formula & system & method & remark & result \\
\hline
AlN:Gd (8.33 cat%), layered hexagonal structure with the layers fixed flat & clamped to the wurtzite phase's (0001) plane at +1% biaxial strain, one quasi-random Al44Gd4N48 cell & HSE06 on r²SCAN+rVV10 geometries & this method missed its lab check; 4f levels left out & computed bandgap (counting any defect levels) 3.6 eV \\
N vacancy near the heterointerface of Al₀.₂₅Ga₀.₇₅N grown pseudomorphically on GaN(0001) & 4.1 Å into the Al0.25Ga0.75N from interface 2, the N face, (000-1), of GaN against Al0.25Ga0.75N, at a site bonded to 1 Al + 3 Ga, Fermi level at the VBM of GaN, against N2 molecules & r2SCAN meta-GGA & one site in one model; not checked against measurements & formation energy for a defect charge of +3 2.59 eV; formation energy for a defect charge of +2 2.46 eV; formation energy for a defect charge of +1 2.31 eV; formation energy for a defect charge of 0 4.74 eV; formation energy for a defect charge of -1 7.45 eV \\